{"compound": "Nd2CuSnO6", "space_group": "P21/m", "method": "r2SCAN", "remark": "4f moments left out", "magnetic moment [μ_B/atom]": 0.00}
{"compound": "MgZn4O5", "space_group": "P3m1", "system": "(11-20) surface", "method": "PET-MAD, on structures that it relaxed and DFT didn't", "remark": "on (11−20), with the saddle 0.70 eV below the gas", "MLIP activation barrier E_a for NH₃ dissociation from the gas phase at MLIP-optimized geometries [eV]": 0.00}
{"compound": "SnAcO", "space_group": "P4/nmm", "method": "rev-vdW-DF2", "volumetric mass density [g/cm3]": 7.93, "energy above the convex hull of competing phases [meV/atom]": -50, "total DOS at the Fermi energy [per eV per atom]": 0.23}
{"compound": "Cd₇CaO₈", "space_group": "Fmm2", "method": "HSE06", "atomic volume [Å³/atom]": 15.4}